DFT results

compound	system	method	remark	result
CCHCHCHCC adsorbate on Ru(0001)	-	r2SCAN+rVV10//rev-vdW-DF2	the same calculation in rev-vdW-DF2 missed its lab check	formation energy w.r.t. CH4(g) + H2(g) 6.25 eV
O_i in low-density a-InGaZnO4 (ρ = 5.53 g/cm³)	site whose q = 0 optimized structure is a peroxide, cation distances 1.96 Å (Zn) and 2.13 Å (In) for one O, 2.18, 2.24 and 2.33 Å (all In) for the other, n-type limit with EF at the CBM, ½O2 reservoir	HSE06 (relaxed in HSE06)	a learned potential made the glass; not checked against measurements, and a related check on crystals missed; one site in one model; includes a lasting rearrangement of the glass	charged-state formation energy (q = -1) 0.35 eV; charged-state formation energy (q = -2) -0.95 eV
cyclo[C(CH2CH3)(SiH2)CHCHCHCH] adsorbed on δ-phase Ni2Si(100) with Ni termination (axes b < a < c)	-	optB88-vdW//rev-vdW-DF2	the same calculation in rev-vdW-DF2 missed its lab check	formation energy relative to CH4(g), SiH4(g) and H2(g) 4.50 eV
CH3CH2CH2C on Al/Sc-terminated Al3Sc(111)	-	rev-vdW-DF2	this method missed its lab check	formation energy w.r.t. CH4(g) + H2(g) 3.06 eV